Computed values

[r2SCAN with semicore states] amorphous InGaZnO4 of low density (4.75 g/cm³), O atom (bonded to 1 In, 1 Ga and 1 Zn at 1.82 to 2.05 Å), defect-free, quenched sample 6 (remark: such values missed their lab check; a learned potential made the glass): nuclear quadrupole coupling constant C_Q of ¹⁷O = 4.37 MHz
[ωB97M-V/SMD//B3LYP-D4] HCl-mediated Si–N bond cleavage in the Si(NH2)2(OH)-NHSiH3 cluster model of SiN_x in water, associative mechanism, 3 additional explicit waters, preformed etchant complex at 1 mol/L (remark: this method missed its lab check): electronic energy ΔE of the third reaction intermediate (adduct) measured from the separated reactants = -75.4 kJ mol⁻¹, electronic energy of the fourth transition state relative to the separated reactants (Si-N breaks and Si-Cl breaks) = -57.0 kJ/mol, E_elec(PC) rel. to isolated reactants = -110.6 kJ mol⁻¹
[DFT (PBEsol)] wurtzite ZnO, H interstitial (H_i), minimum-energy geometry along the jump path (remark: a rival form or path lies close; not checked against measurements): relaxation volume at charge +1, Fermi level at the top of the valence band = 9.4 Å3, relaxation volume in charge state +1 with the Fermi level at the conduction band minimum = 11.0 Å3
[ωB97M-V//r2SCAN+rVV10] hydroxylated β-Ga2O3(010) with 5.8 terminal and 5.8 bridging OH/nm², reaction O-H* + ZrCl4 → O-ZrCl3* + HCl (first ligand exchange), 1.37 nm² surface cell (remark: not checked against measurements): adsorption energy before reaction, E(adsorbed) − E(separated) = -2.57 eV, energy of the separated products relative to the separated reactants, at the best site found = -2.19 eV